| Formula | System | Method | Remark | Result |
|---|---|---|---|---|
| aqueous half-reaction [Fe(H3SiO4)(H2O)5]²⁺ + e⁻ ⇌ [Fe(H3SiO4)(H2O)5]⁺ | ligand, in any protonation state: silicate | PBE0-D3(BJ)/SMD//B3LYP-D4 with 12 explicit outer waters | the method's mean absolute error on like measurements is 0.19 V | standard reduction potential vs. SHE 0.59 V |
| 1,2,4-triazole adsorbed on hydroxylated monoclinic ZrO2(-111), with 4.5 bridging OH per nm² | molecularly adsorbed at 0.75 per nm² | ωB97M-V//r2SCAN+rVV10 | not checked against measurements | binding energy to the surface (negative if bound) -1.51 eV |